Computed values

Formula  Space group  Method  Mean distance from the Ba site to its 6 nearest neighbours [Å]
BaLa2TiO6  C2/m  hybrid DFT (HSE06)  2.644